Computed values

| compound | symmetry | case | theory | remark | isotropic ⁷⁵As hyperfine coupling a [MHz] | axial ⁷⁵As hyperfine coupling b (A∥ = a + 2b) [MHz] |
|---|---|---|---|---|---|---|
| zincblende GaAs | F-43m | antisite gallium on the arsenic sublattice (Ga_As), charge -1, spin 1/2, about C3v symmetry, nucleus: As with 4 Ga at 2.45 Å, 7.96 Å from the atom with the most spin, mean of 3 alike | HSE06 hybrid DFT | the isotropic part lacks core polarization; in a test radical the isotropic part was over 25% off the all-electron value | 4.97 | 3.00 |